CdSnO3 (R32), +1% biaxial strain in the (11-20) plane
functional: PBE+D3
strain energy Es: 1.537 meV atom⁻¹
average of the two in-plane principal stresses (tension taken as positive): 1.776 GPa

zinc-blende GeSi
functional: r²SCAN
ΔE (vs. Cm phase): -8.82 meV atom⁻¹

cuprite copper(I) oxide, +1.5% biaxial strain in the (001) plane
functional: LDA
calculated minimum direct energy gap: 0.388 eV
experiment: unstrained Cu2O (Pn-3m): band gap 2.1 eV (298 K)

Co3Pd2 (C2/m)
functional: PBEsol
density: 10.58 g/cm^3
average nearest-neighbor distance ⟨dNN⟩: 2.493 angstrom
a: 8.171 angstrom
lattice parameter b: 3.657 angstrom
c lattice constant: 5.739 angstrom
lattice parameter β (conventional cell): 134.5 deg

Ba2O6TiZr (Fm-3m)
functional: PBEsol
mean atomic volume: 13.6 A^3/atom

CuPt-ordered GaAlAs2 (R3m)
functional: HSE06@PBE
calculated band gap: 1.63 eV

rutile germania (P4_2/mnm), -0.8% uniaxial strain along [100]
functional: SevenNet-l3i5 (machine-learned potential)
lowest zone-centre optic mode frequency (negative when imaginary): 154.6 cm^-1

ZrTaC2 (R-3m)
functional: vdW-DF2
DOS within ~0.2 eV of EF: 0.275 states/eV per atom

AlN2Sc (Cm)
functional: LDA
density: 3.712 g/cm^3
average nearest-neighbor distance ⟨dNN⟩: 1.978 angstrom
a: 10.49 angstrom
lattice parameter b: 3.440 angstrom
c lattice constant: 7.432 angstrom
lattice parameter β (conventional cell): 90.76 deg

LaLuNb2O8 (I-4)
functional: SevenNet-l3i5+D3(BJ) (machine-learned potential)
E_f: -3.13 eV atom⁻¹

Lu3SSc5 (P-62m)
functional: PBE
DOS within ~0.2 eV of EF: 1.273 states/eV per atom

MoSe4W, two-dimensional structure, +2.25% uniaxial strain along a shortest lattice vector, other dimensions held
functional: PBE
electron effective mass: 0.41 m_0

C2Co3Li2Ni3 (P-4m2)
functional: PET-OMat-S (machine-learned potential)
bulk modulus K: 170 GPa

CoPd5Ge2Si (Pm)
functional: PBE
mean bond length between the Co site and its 13 nearest neighbours: 2.835 angstrom

TiNiCu2Al8 (P422), -1.2% biaxial strain in the (110) plane
functional: EAM (force field)
mean atomic volume: 16.6 A^3/atom

AgAl6AuLa2 (P4mm), -2% uniaxial strain along [010]
functional: PET-OMAD-S (machine-learned potential)
mean atomic volume: 20.2 A^3/atom

C2N3Ti5 (R-3m)
functional: WC
DOS within ~0.2 eV of EF: 0.316 states/eV per atom

TaWMoN3 (R3), +3% biaxial strain in the (0001) plane
functional: r²SCAN
out-of-plane strain normal to (0001): -1.725 %

Co2InSb (P21), at 4 GPa
functional: PBE
a: 4.964 angstrom
lattice parameter b: 4.951 angstrom
c lattice constant: 5.011 angstrom
density: 9.573 g/cm^3
average nearest-neighbor distance ⟨dNN⟩: 2.539 angstrom
average distance from the Co site to its first coordination shell: 2.790 angstrom

stannous oxide (SnO), two-dimensional structure, -1% biaxial strain in its plane
functional: SevenNet-l3i5 (machine-learned potential)
strain energy Es: 1.708 meV atom⁻¹
mean in-plane stress (σxx + σyy)/2 (negative in compression): -0.737 N/m

Ge2LaRu2 (I4/mmm)
functional: TPSS
DOS within ~0.2 eV of EF: 0.475 states/eV per atom

SnGeSb4Te8, sheet
functional: LDA
remark: doubtful: the k-points may have missed a band edge, or a crossing of bands
calculated minimum direct energy gap: 0.799 eV

AgMgHBr2 (Pmmm)
functional: LDA
remark: without LO-TO splitting
top zone-centre optical mode: 1724 cm^-1

AlAsIn2P2 (Imm2), -3% uniaxial strain along [010]
functional: PBEsol
electron effective mass: 0.08 m_0